Simulation summary

| crystal | space group | system | theory | Seebeck coefficient at 600 K and a carrier concentration of 1e+18 cm⁻³ [uV/K] | Seebeck coefficient at 600 K and a carrier concentration of 1e+19 cm⁻³ [uV/K] | Seebeck coefficient at 600 K and a carrier concentration of 1e+20 cm⁻³ [uV/K] | Seebeck coefficient at 600 K and a carrier concentration of 1e+21 cm⁻³ [uV/K] |
|---|---|---|---|---|---|---|---|
| zinc carbazate | Pc, No. 7 | holes | r2SCAN with spin–orbit coupling | 786 | 588 | 390 | 197 |